First-principles data

r2SCAN+rVV10 gives one Ar atom in vitreous Zr₂Al₂O₇ (at one cell's bottleneck, in a ring of 1 Al, 4 Zr and 5 O atoms, centred 1.73 Å from the nearest atom of the undisturbed glass, closest contact Ar to O 2.38 Å) (remark: a learned potential made the glass; bonds of the glass change; a lower path may be missing) a diffusion jump length λ of 3.3 Å, a maximum host-atom displacement between the endpoints of the migration step of 1.2 Å, an activation energy for that single hop out of the shallower well (coarser computational settings) of 0.11 eV and a single-hop migration barrier from the deeper site (coarser settings) of 3.74 eV.

ωB97X-V predicts that the product complex of the gas-phase silylation Ni(dmap)2 + Si2H6 → Ni(SiH3)(dmap) + SiH3OCH(CH2N(CH3)2)(CH3) (singlet; dmap: 1-dimethylamino-2-propoxide) (remark: spin-contaminated) has a nickel–nitrogen distance for the bond that the reaction cleaves of 2.07 Å, a Mayer bond order of the Ni–N bond broken in the reaction of 0.46, an internuclear distance R(Si-Si) of the bond that undergoes scission of 5.20 Å, a Mayer bond order of the Si-Si bond cleaved in the reaction of 0.00, a r(Ni–Si) for the bond made in the reaction of 2.29 Å and a Mayer bond order (MBO) of the Ni–Si bond created during the reaction of 0.97.